DFT results

Q: What does DFT (LDA) give for Pt5ZnAl2 (No. 65)?
A: The electronic DOS in a window of about ±0.2 eV centered on the Fermi energy is 0.166 states/eV per atom.